Simulation summary

| Formula | Symmetry | System | Method | Remark | Isotropic ²⁹Si hyperfine coupling a [MHz] | Axial ²⁹Si hyperfine coupling b (A∥ = a + 2b) [MHz] |
|---|---|---|---|---|---|---|
| zinc-blende SiGe | F-43m | interstitial Si, an ordered alloy, charge +1, spin 1/2, about C1 symmetry, nucleus: Si with 3 Ge at 2.35 to 2.49 Å and 1 Si at 2.41 Å, with the most spin | r2SCAN on HSE06 geometries | this charge is never the stable one; sensitive to the k-mesh; rough, as it's sensitive to the k-mesh; the isotropic part lacks core polarization | -129 | -43.3 |